First-principles data

formula; space group; theory; remark; alloy formation enthalpy from the Cmmm parent compounds Nb5W and Ta5W [meV atom⁻¹]
Ta-Nb-W compound Ta3Nb2W; Cmmm, No. 65; LDA; doubtful: it includes the strain energy of another functional's geometry; -8.330